Calculated properties

crystal  case  method  remark  length of the shortest oxygen–hafnium bond [angstrom]  max. O-Hf bond distance [angstrom]  O–Hf(ads) bond length [angstrom]
hydroxylated monoclinic HfO2(-111), with 2.3 terminal OH and 2.3 bridging OH per nm²  surface O atom (bonded to 3 Hf, and to Hf of the adsorbate; 1.3 Å below the adsorbate-free surface's top heavy atom) beside intact adsorbed Hf(OMe)4, coverage 0.76 per nm²  r2SCAN+rVV10  a bond of the surface opens  2.18  2.31  2.15